Task: estimate the DFT (PBEsol) result for ZnCdMg2O4 (Pmm2) (remark: doubtful: the cell and its end members may not have kept one structure).
Answer: energy of mixing from Mg3ZnO4 and Cd3ZnO4 in the Pmmm structure 48.14 meV/atom